DFT results

A H interstitial defect in Mg3Nb2O8 in Cmce (under the most favorable growth conditions for the defect) was studied in r²SCAN with HSE06 band edges, where its energy of formation for net charge +1 with the electron chemical potential at the VBM equals -2.98 eV, its energy of formation for net charge 0 with the electron chemical potential at the VBM equals 1.51 eV and its energy of formation for net charge -1 with the electron chemical potential at the VBM equals 6.06 eV.